Crystal  Space group  System  Functional  Remark  Result
Pt2Si  I4/mmm  Si vacancy  PBEsol + dilute-defect thermodynamics  the same calculation in r2SCAN missed its lab check on diffusion in compounds  E_f^eff (300 °C, stoichiometric) 1.29 eV; apparent activation energy of defect formation at 300 °C for a 0.2 at.% Pt excess 0.00 eV; apparent activation energy of defect formation at 300 °C for a 0.2 at.% Si excess 3.13 eV
Zr3Al  Pm-3m  interstitial Al, in an open site, not as a dumbbell, lowest such form found  r2SCAN + dilute-defect thermodynamics  not checked against measurements  E_f^eff (300 °C, stoichiometric) 3.84 eV; apparent activation energy of defect formation at 300 °C for a 0.2 at.% Al excess 3.20 eV; apparent activation energy of defect formation at 300 °C for a 0.2 at.% Zr excess 4.49 eV